a shorted capacitor of wurtzite AlN (0001) between Ru(0001) electrodes (8 cation planes thick, hcp Ru strained to fit the film, abrupt single-domain model, with 1 N added for each outermost cation at its top interface, polarized toward the top interface) was studied in RPBE on r2SCAN+rVV10 geometries (remark: not checked against measurements; includes any change in the interface's reconstruction), where its uncorrected reaction energy for N uptake by the stoichiometric interface from N2 at 0 K equals -0.24 eV per N added.